Crystal, Symmetry, Case, Method, Remark, Theoretical ε(lowest unoccupied) − ε(highest occupied) [eV]
Al2SeS, P-6m2, "Al_Se^× center, 32-site supercell", r2SCAN+D3(BJ), "doubtful: the moment doesn't fit the electron count, so bands are partly filled on this k-mesh", 0.000
kesterite-type Cu2ZnSnS4, -, "Al_Sn center, site fraction 1/4", PBE+D3, -, 0.000
antiperovskite Ca3SnO, Pm-3m, "P_O center, site fraction 1/7", GGA-PBE, -, 0.000
HfSn2GeO8, Pm, "neutral O vacancy (site 2 of 8), 24-atom cell", GGA-PBE, -, 0.841
Ge3Si, P-4m2, "V_Ge^× center (next to 2 Ge and 2 Si), 32-site supercell", GGA-PBE, -, 0.000
Si4Ge3Sn, P3m1, -, SCAN, -, 0.111
Bi7Sb, R3m, -, GGA-PBEsol, -, 0.000
HfSiS, P4/nmm, at a (001) biaxial strain of -1%, GGA-PBE, -, 0.033
wurtzite InN, -, "S_N center, site fraction 1/18", DFT-LDA, -, 0.000
Ca3Cu8, Im-3m, -, DFT-LDA, -, 0.000
HfSSe, P2/m, "Nb_Hf center (next to 4 S and 2 Se), biaxially strained by -3% in (100) (hexagonal {0001}), doped at 1 in 8", PBE+D3(BJ), -, 0.000
MgZn3O4, P3m1, "P_O center (site 2 of 4), site fraction 1/16", DFT-LDA, -, 0.000
KHgAs, P6_3/mmc, "Al_Hg center, site fraction 1/8", DFT-LDA, -, 0.000
In4N2PAs, I-42m, "neutral As-on-P antisite, 32-atom cell", HSEsol, -, 0.000
LiAsSe2, C2/m, "V_Se^× center (6-fold site), 32-site supercell", GGA-PBEsol, -, 0.098
SnC, P63mc, "neutral C vacancy (site 1 of 2), 32-atom cell", GGA-PBEsol, -, 0.000